Calculations on the (010) surface of MgZn3SeTe3 (space group Cm) (4.3 Å film) with BEEF-vdW yield a computed band gap of 2.61 eV.
With PBEsol+DMFT, we obtain for the (100) facet of FePt2Ga (space group I4/mmm) (slab thickness = 3.9 Å) a computed band gap of 0.00 eV.
With HSE12, we obtain for a thin (110)-oriented layer of Ba2Zn (approx. thickness 12 Å, Ca instead of the outermost Ba) a computed band gap of 0.00 eV.
With HSE06, we obtain for the (010) facet of MgHg2SSe2 (space group Cmc21) (slab thickness = 10.9 Å) a computed band gap of 1.83 eV.
Calculations on the (001) facet of Pb2O3 (space group Pnma) (slab thickness = 5.9 Å) with HSE06 yield a computed band gap of 2.44 eV.
With HSE06, we obtain for the (11-20) facet of BiSF (space group P63mc) (slab thickness = 6.0 Å) a computed band gap of 3.28 eV.
Calculations on TiV4Cr (space group C2/m) with HSE06 yield a computed band gap of 0.00 eV.
With optB88-vdW, we obtain for the (10-10) surface of Ca3IrIn3Ge2 (space group P-62m) (6.3 Å film) a computed band gap of 0.00 eV.